Simulation summary

Crystal; Case; Theory; Remark; Mean hop length along the easiest endless path [Å]
one additional C atom incorporated in an amorphous Ru70Ta30 matrix; averaged over the simulated samples; r2SCAN on a learned potential's geometries; a learned potential made the glass; 1.4
one additional Ar atom incorporated in an amorphous TiSi matrix; averaged over the simulated samples; r2SCAN on a learned potential's geometries; "the chain of hops may not join up in DFT; a learned potential made the glass"; 1.1